We ran optB88-vdW//rev-vdW-DF2 on chd adsorbed on Mo(110) precovered with 8.0 Cl per nm² (1.12 nm² cell, chd: 1,3-cyclohexadiene) (remark: the same calculation in rev-vdW-DF2 missed its lab check on clean surfaces; it binds differently on the clean surface) and found that its E_ads − E_ads(clean surface), positive if weaker is 1.92 eV.
We ran RPBE//rev-vdW-DF2 on Rh(CH2CHCH2)2* on I-precovered Rh(111), 3.8 I nm⁻² (supercell area of 1.57 nm²) (remark: the same calculation in rev-vdW-DF2 missed its lab check on clean surfaces; the clean surface was searched harder than the layer; the clean surface's cell may differ in width) and found that its E_ads − E_ads(clean surface), positive if weaker is 1.07 eV.
We ran optB88-vdW//rev-vdW-DF2 on adsorbed CH3CHOH on Ir(111) (cyclopentadienyl precoverage 1.9 nm⁻²) (supercell area of 1.61 nm²) (remark: the same calculation in rev-vdW-DF2 missed its lab check on clean surfaces; the layer has a lower arrangement that the search missed; the clean surface's cell may differ in width) and found that its E_ads − E_ads(clean surface), positive if weaker is 0.11 eV.
We ran rev-vdW-DF2 on RuO(EtCp) adsorbed on Ru(10-15) precovered with 11.8 O per nm² (supercell area of 1.35 nm²) (remark: this method missed its lab check on clean surfaces; the layer rearranges into a higher form than its reference, and a lower one may exist; an adsorbate's ring lies on the surface, and has nearly left its metal; the search may have missed a lower arrangement of the layer; it binds differently on the clean surface) and found that its E_ads − E_ads(clean surface), positive if weaker is 2.84 eV.